Simulation summary

ScCr(BO3)2 in R-3
functional: HSE06, on the structure from r²SCAN, of the electrons alone, at long wavelengths
birefringence: 0.093
refractive index: 1.923

GeSi2O6 in C2
functional: r²SCAN, of the electrons alone, at long wavelengths
birefringence: 0.018
refractive index: 1.598

Mg3Hg2Se5 in C2
functional: r²SCANh, of the electrons alone, at long wavelengths
birefringence: 0.026
refractive index: 2.381

BiSbTeSe2 in R3m
functional: r²SCAN, of the electrons alone, at long wavelengths
birefringence: 1.149
refractive index: 4.612

Ca3Ga4O9 in Cmm2
functional: r²SCAN0, of the electrons alone, at long wavelengths
birefringence: 0.001
refractive index: 1.734

Pb2HgO2Cl2 in C2/m
functional: HSEsol, of the electrons alone, at long wavelengths
birefringence: 0.081
refractive index: 2.166

AlSb(BO3)2 in R-3
functional: r²SCAN, of the electrons alone, at long wavelengths
birefringence: 0.126
refractive index: 2.035

MgSe2O5 in Pbcn
functional: r²SCAN, of the electrons alone, at long wavelengths
birefringence: 0.029
refractive index: 1.863